Computed values

LAK on r2SCAN geometries predicts that a Ga atom (bonded to 4 O at 1.82 to 1.86 Å) (the higher in coupling of 2 such) in amorphous gallium zinc oxide with an atomic Ga:Zn ratio of 2:1 (pristine structure from quench run 3) (remark: such values missed their lab check; a learned potential made the glass) has a ⁷¹Ga C_Q of 10.8 MHz.